DFT results

uranyl selenite in P21/m, #11, hole transport | r2SCAN + SOC | Seebeck coefficient at 300 K (doping 1e+18 per cm³) 648 μV/K | Seebeck coefficient at 300 K (doping 1e+19 per cm³) 450 μV/K | Seebeck coefficient at 300 K (doping 1e+20 per cm³) 258 μV/K | Seebeck coefficient at 300 K (doping 1e+21 per cm³) 98 μV/K
Mg3HfTi2N6 in C2/m, #12, electrons in the conduction band | HSE06 + SOC | Seebeck coefficient at 300 K (doping 1e+18 per cm³) -504 μV/K | Seebeck coefficient at 300 K (doping 1e+19 per cm³) -310 μV/K | Seebeck coefficient at 300 K (doping 1e+20 per cm³) -137 μV/K | Seebeck coefficient at 300 K (doping 1e+21 per cm³) -37 μV/K